Calculated properties

HfS2 [P63/mmc], interstitial Li, in the growth that favours it most; r2SCAN+rVV10 with HSE06 band edges; E_form (EF at midgap): -0.71 eV
CuCaSb [P63/mmc], copper self-interstitial, in the growth limit that most favours this defect; r2SCAN with HSE06 band edges; E_form (EF at midgap): 1.60 eV
InRb6P3S14 [C2/c], hydrogen in an interstitial position, in the growth limit that most favours this defect; r2SCAN+rVV10 with HSE06 band edges; E_form (EF at midgap): 1.60 eV
ordered Mg0.75Zn0.25O [P-43m], oxygen-site nitrogen, in the growth limit that most favours this defect; r2SCAN with HSE06 band edges; E_form (EF at midgap): 3.29 eV